First-principles data

Formula	Space group	System	Functional	Result
monoclinic AuLa$_{4}$Ni$_{2}$	No. 9	Mössbauer signal from 197Au nuclei	r²SCAN	gold quadrupole splitting Δ 2.74 mm/s; main component V$_{zz}$ of the EFG tensor at Au 24.4 ×10²¹ V/m²; (V$_{xx}$ − V$_{yy}$)/V$_{zz}$ at the Au site 0.60
Ba2HgPuS5	Cc	-	r²SCAN+rVV10	⟨q$_{Bader}$⟩(Ba) 1.49 e; ⟨q$_{Bader}$⟩(Hg) 0.48 e; ⟨q$_{Bader}$⟩(Pu) 1.95 e; ⟨q$_{Bader}$⟩(S) -1.08 e
HfZrFe2	P4/mmm	-	r²SCAN	mean spins by Hirshfeld partitioning (Fe) 1.17 μB
triclinic ordered Hf$_{0.875}$Zr$_{0.125}$O$_{2}$	No. 2	Nb$_{\mathrm{Zr}}$ defect, in the growth that favours it most	r²SCAN with HSE06 band edges	formation energy at the VBM for charge state +1 -3.38 eV; formation energy at the VBM for charge state 0 0.44 eV; formation energy at the VBM for charge state -1 4.90 eV
LuOsB2	Pnma	-	r²SCAN	main component V$_{zz}$ of the EFG tensor at Os 16.9 ×10²¹ V/m²; (V$_{xx}$ − V$_{yy}$)/V$_{zz}$ at the Os site 0.68
tetragonal AuCo$_{2}$Ti$_{2}$	No. 127	-	r²SCAN	main component V$_{zz}$ of the EFG tensor at Au 29.0 ×10²¹ V/m²; (V$_{xx}$ − V$_{yy}$)/V$_{zz}$ at the Au site 0.00; abs(C$_{Q}$) for Au 384 MHz; highest-frequency Au NQR line 192 MHz
rhombohedral Bi$_{2}$Cs$_{5}$Pt	No. 166	-	r²SCAN+rVV10	main component V$_{zz}$ of the EFG tensor at Pt -27.8 ×10²¹ V/m²; (V$_{xx}$ − V$_{yy}$)/V$_{zz}$ at the Pt site 0.00
hexagonal Al$_{3}$CuIr$_{2}$Sc$_{3}$	No. 189	Mössbauer signal from 193Ir nuclei	r²SCAN	iridium quadrupole splitting Δ 4.57 mm/s; main component V$_{zz}$ of the EFG tensor at Ir 29.7 ×10²¹ V/m²; (V$_{xx}$ − V$_{yy}$)/V$_{zz}$ at the Ir site 0.00